cubic Se (No. 221) by AM05 -> density of electronic states g(E) within roughly 0.2 eV on either side of the Fermi level 0.496 states/eV per atom, average electron speed at the Fermi level 15.81 10⁵ m/s
HfVS2Se2, atomically thin sheet, both in-plane lattice constants changed by +0.5% by PBE -> calculated E_gap 0.0 eV
hexagonal SnS2 (No. 194) by r2SCAN+D3(BJ) (remark: doubtful: it includes the strain energy of another functional's geometry) -> formation energy from the elements -0.3 eV/atom; vs lab value: SnS2 (berndtite, P-3m1): formation enthalpy = -36.7 kcal/mol
rhombohedral LaRbS2 (No. 166), +1.2% isotropic strain within the (10-10) plane by PBEsol -> static ε_r 13
tetragonal Bi2CdO6 (No. 136) by PBE (remark: doubtful) -> formation energy from the elements -0.8 eV/atom
monoclinic MnZnSr2As3 (No. 12) by PBE -> lattice parameter a 16.26 Å, lattice parameter b 4.223 Å, lattice constant c 12.16 Å, angle between the a and c axes of the conventional cell 124.2 deg
γ-CuTi-type AgTi, +1.5% isotropic strain within the (001) plane by PBE -> calculated E_gap 0.0 eV
AsSbSeTe2, atomically thin sheet by r2SCAN -> ionisation energy 5.1 eV